Calculated properties

Formula	Symmetry	Case	Theory	Remark	Result
Ti4Co7Ge6	Im-3m	+2.25% [110]/[001] shear strain	PBEsol	doubtful	electronic density of states near the Fermi level (within about 0.4 eV) 0.627 states/eV per atom
ZrTi7Si8	Amm2	-	PBEsol	-	electronic density of states near the Fermi level (within about 0.4 eV) 0.589 states/eV per atom
AlB5P6	Amm2	-	rev-vdW-DF2	-	electronic density of states near the Fermi level (within about 0.4 eV) 0.061 states/eV per atom
NbWV2S8	P-6m2	spins ferromagnetic	PBE+D3(BJ)	-	electronic density of states near the Fermi level (within about 0.4 eV) 0.417 states/eV per atom; spin polarization ratio near the Fermi energy -17.38 %; highest spin moment of any atom 0.782 μ_B
Ti8C5	R-3m	+1% biaxial strain in the (11-20) plane	PBEsol	-	electronic density of states near the Fermi level (within about 0.4 eV) 0.512 states/eV per atom; total energy per atom referenced to zero strain 2.990 meV atom⁻¹; mean in-plane normal stress in the tension-positive convention 3.807 GPa
niobium(IV) sulfide	Pa-3	P = 8 GPa	GFN1-xTB (tight binding)	-	electronic density of states near the Fermi level (within about 0.4 eV) 2.054 states/eV per atom; enthalpy difference with respect to the 2H (trigonal prismatic) structure 43.96 meV atom⁻¹
FeGa4	Im-3m	-	LDA	doubtful	electronic density of states near the Fermi level (within about 0.4 eV) 0.800 states/eV per atom
HfZrTaN3	P3m1	-	PBE+D3(BJ)-ATM+SOC	-	electronic density of states near the Fermi level (within about 0.4 eV) 0.358 states/eV per atom
ZrCo6Ge6	P6/mmm	-	PW91	-	electronic density of states near the Fermi level (within about 0.4 eV) 0.757 states/eV per atom
Hf3ZrSe3STe4	Cm	uniaxial ε_[010] = +1.6%, ε⊥ = 0	PBE+D3(BJ)	-	electronic density of states near the Fermi level (within about 0.4 eV) 0.210 states/eV per atom; total energy per atom referenced to zero strain 1.557 meV atom⁻¹; applied uniaxial stress (σ > 0 for tension) 1.319 GPa
TaWO4	I41md	-	PBEsol	-	electronic density of states near the Fermi level (within about 0.4 eV) 0.313 states/eV per atom
TiSnSe4	Imma	-	PBEsol	-	electronic density of states near the Fermi level (within about 0.4 eV) 0.393 states/eV per atom
SnPt3Se8	C2/m	+2% equibiaxial strain in (100), other strain components zero	GFN1-xTB (tight binding)	-	electronic density of states near the Fermi level (within about 0.4 eV) 0.327 states/eV per atom
palladium monosilicide	Pnma	fixed NiSi cell	revTPSS	-	electronic density of states near the Fermi level (within about 0.4 eV) 0.202 states/eV per atom
In3N2P	P3m1	-	r2SCAN+D3(BJ)	-	electronic density of states near the Fermi level (within about 0.4 eV) 0.084 states/eV per atom
TaNbN2	P-6m2	P-6m2 chemical order, 25% hetero-pairs	rev-vdW-DF2	-	electronic density of states near the Fermi level (within about 0.4 eV) 0.093 states/eV per atom